Calculated properties

(NH4)2HgCl4·H2O (Pbam) was studied in r2SCAN+rVV10, where its electric field gradient Vzz at Hg equals -33.9 ×10²¹ V/m², its asymmetry parameter η of the Hg EFG tensor equals 0.05, its absolute value of the nuclear quadrupole coupling constant of mercury equals 317 MHz and its maximum mercury nuclear quadrupole resonance (NQR) frequency equals 159 MHz.

Mg2PtCu3 (R-3m) was studied in r2SCAN, where its electric field gradient Vzz at Pt equals -31.4 ×10²¹ V/m² and its asymmetry parameter η of the Pt EFG tensor equals 0.00.

SrAuIn2 (P21/m) was studied in r2SCAN, where its electric field gradient Vzz at Au equals 13.5 ×10²¹ V/m² and its asymmetry parameter η of the Au EFG tensor equals 0.50.

Within r2SCAN, Pt4B (R-3m) is found to have an electric field gradient Vzz at B of -0.34 ×10²¹ V/m², an absolute value of the nuclear quadrupole coupling constant of boron of 0.336 MHz and a maximum boron nuclear quadrupole resonance (NQR) frequency of 0.168 MHz.

Within r2SCAN, CoPt2 (I4/mmm) is found to have an electric field gradient Vzz at Pt of 7.24 ×10²¹ V/m² and an asymmetry parameter η of the Pt EFG tensor of 0.00.

Within r2SCAN, LaPd2Au3 (P6/mmm) is found to have an electric field gradient Vzz at Au of -23.4 ×10²¹ V/m², an asymmetry parameter η of the Au EFG tensor of 0.94, an absolute value of the nuclear quadrupole coupling constant of gold of 309 MHz and a maximum gold nuclear quadrupole resonance (NQR) frequency of 176 MHz.

Within r2SCAN, RhIr2Pt (R3m) is found to have an electric field gradient Vzz at Rh of -0.46 ×10²¹ V/m², an electric field gradient Vzz at Pt of 2.76 ×10²¹ V/m² and an asymmetry parameter η of the Pt EFG tensor of 0.00.

Within r2SCAN, Tm5Ir4Si10 (P4/mbm) is found to have an electric field gradient Vzz at Ir of -8.49 ×10²¹ V/m², an asymmetry parameter η of the Ir EFG tensor of 0.48, an absolute value of the nuclear quadrupole coupling constant of iridium of 167 MHz and a maximum iridium nuclear quadrupole resonance (NQR) frequency of 86.9 MHz.

Within r2SCAN+rVV10, Cs4AgAuAs2 (C2/m) is found to have an electric field gradient Vzz at Au of -52.6 ×10²¹ V/m², an asymmetry parameter η of the Au EFG tensor of 0.01, an absolute value of the nuclear quadrupole coupling constant of gold of 695 MHz and a maximum gold nuclear quadrupole resonance (NQR) frequency of 348 MHz.

Within r2SCAN, Rb6HgO4 (P63mc) is found to have an electric field gradient Vzz at Hg of -5.85 ×10²¹ V/m², an asymmetry parameter η of the Hg EFG tensor of 0.00, an absolute value of the nuclear quadrupole coupling constant of mercury of 54.8 MHz and a maximum mercury nuclear quadrupole resonance (NQR) frequency of 27.4 MHz.

Within r2SCAN, Au4HgP10 (R3m) is found to have an electric field gradient Vzz at Hg of -10.1 ×10²¹ V/m², an asymmetry parameter η of the Hg EFG tensor of 0.00, an absolute value of the nuclear quadrupole coupling constant of mercury of 94.9 MHz and a maximum mercury nuclear quadrupole resonance (NQR) frequency of 47.4 MHz.

Within r2SCAN+rVV10, OsClF3 (P-1) is found to have an electric field gradient Vzz at Os of 48.5 ×10²¹ V/m², an asymmetry parameter η of the Os EFG tensor of 0.44, an absolute value of the nuclear quadrupole coupling constant of osmium of 1009 MHz and a maximum osmium nuclear quadrupole resonance (NQR) frequency of 521 MHz.

Within r2SCAN, Y3Pt2Sn4 (C2/m) is found to have an electric field gradient Vzz at Pt of 22.5 ×10²¹ V/m² and an asymmetry parameter η of the Pt EFG tensor of 0.58.

RbNa2Au3As2 (R-3m) was studied in r2SCAN+rVV10, where its electric field gradient Vzz at Au equals -37.6 ×10²¹ V/m², its asymmetry parameter η of the Au EFG tensor equals 0.12, its absolute value of the nuclear quadrupole coupling constant of gold equals 498 MHz and its maximum gold nuclear quadrupole resonance (NQR) frequency equals 249 MHz.

Within r2SCAN, Sr2PtAu (P4/mmm) is found to have an electric field gradient Vzz at Pt of 0.61 ×10²¹ V/m² and an asymmetry parameter η of the Pt EFG tensor of 0.00.

Within r2SCAN, NiAs-type PtPb is found to have an electric field gradient Vzz at Pt of -22.0 ×10²¹ V/m² and an asymmetry parameter η of the Pt EFG tensor of 0.00.

Within r2SCAN, Ni4Pt (Imma) is found to have an electric field gradient Vzz at Pt of -5.19 ×10²¹ V/m² and an asymmetry parameter η of the Pt EFG tensor of 0.96.

AuGaBi3 (Ima2) was studied in r2SCAN+rVV10, where its electric field gradient Vzz at Au equals 16.7 ×10²¹ V/m², its asymmetry parameter η of the Au EFG tensor equals 0.37, its absolute value of the nuclear quadrupole coupling constant of gold equals 221 MHz and its maximum gold nuclear quadrupole resonance (NQR) frequency equals 113 MHz.

YPd6Au2 (P42/mnm) was studied in r2SCAN, where its electric field gradient Vzz at Au equals -9.89 ×10²¹ V/m², its asymmetry parameter η of the Au EFG tensor equals 0.29, its absolute value of the nuclear quadrupole coupling constant of gold equals 131 MHz and its maximum gold nuclear quadrupole resonance (NQR) frequency equals 66.3 MHz.

Pt2SnBi (Pmmn) was studied in r2SCAN, where its electric field gradient Vzz at Pt equals -17.2 ×10²¹ V/m² and its asymmetry parameter η of the Pt EFG tensor equals 0.10.

Mg6AgAu (P-6m2) was studied in r2SCAN, where its electric field gradient Vzz at Au equals -6.05 ×10²¹ V/m², its asymmetry parameter η of the Au EFG tensor equals 0.00, its absolute value of the nuclear quadrupole coupling constant of gold equals 80.0 MHz and its maximum gold nuclear quadrupole resonance (NQR) frequency equals 40.0 MHz.

Sc3RuPt2 (P-3m1) was studied in r2SCAN, where its electric field gradient Vzz at Pt equals 0.54 ×10²¹ V/m² and its asymmetry parameter η of the Pt EFG tensor equals 0.00.

Within r2SCAN+rVV10, RbCuAu2S2 (C2/m) is found to have an electric field gradient Vzz at Au of -45.0 ×10²¹ V/m², an asymmetry parameter η of the Au EFG tensor of 0.09, an absolute value of the nuclear quadrupole coupling constant of gold of 595 MHz and a maximum gold nuclear quadrupole resonance (NQR) frequency of 298 MHz.

Cs2U3OsO12 (R-3m) was studied in r2SCAN, where its electric field gradient Vzz at Os equals 1.22 ×10²¹ V/m² and its asymmetry parameter η of the Os EFG tensor equals 0.62.

Within r2SCAN, La2PtCuAu (P21/m) is found to have an electric field gradient Vzz at Pt of 30.8 ×10²¹ V/m² and an asymmetry parameter η of the Pt EFG tensor of 0.80.

Within r2SCAN, BaYAu2Ge2 (P-3m1) is found to have an electric field gradient Vzz at Au of 34.5 ×10²¹ V/m², an asymmetry parameter η of the Au EFG tensor of 0.00, an absolute value of the nuclear quadrupole coupling constant of gold of 457 MHz, a maximum gold nuclear quadrupole resonance (NQR) frequency of 228 MHz and an electric field gradient Vzz at Ge of 0.94 ×10²¹ V/m².

AuPO4 (I-4) was studied in r2SCAN, where its electric field gradient Vzz at Au equals -4.13 ×10²¹ V/m², its asymmetry parameter η of the Au EFG tensor equals 0.00, its absolute value of the nuclear quadrupole coupling constant of gold equals 54.7 MHz and its maximum gold nuclear quadrupole resonance (NQR) frequency equals 27.3 MHz.

Within r2SCAN, Ce2PtIn8 (P4/mmm) is found to have an electric field gradient Vzz at Pt of -2.12 ×10²¹ V/m² and an asymmetry parameter η of the Pt EFG tensor of 0.00.

Ag2AuSb (P4/mmm) was studied in r2SCAN, where its electric field gradient Vzz at Au equals -1.28 ×10²¹ V/m², its asymmetry parameter η of the Au EFG tensor equals 0.00, its absolute value of the nuclear quadrupole coupling constant of gold equals 16.9 MHz and its maximum gold nuclear quadrupole resonance (NQR) frequency equals 8.44 MHz.

Within r2SCAN, V6Cr5Ir (Immm) is found to have an electric field gradient Vzz at Ir of 2.61 ×10²¹ V/m², an asymmetry parameter η of the Ir EFG tensor of 0.21, an absolute value of the nuclear quadrupole coupling constant of iridium of 51.5 MHz and a maximum iridium nuclear quadrupole resonance (NQR) frequency of 25.9 MHz.

Within r2SCAN, TaRuPt2 (P4/mmm) is found to have an electric field gradient Vzz at Pt of 6.53 ×10²¹ V/m² and an asymmetry parameter η of the Pt EFG tensor of 0.35.

BaIr (P63/mmc) was studied in r2SCAN, where its electric field gradient Vzz at Ir equals 13.1 ×10²¹ V/m² and its asymmetry parameter η of the Ir EFG tensor equals 0.00.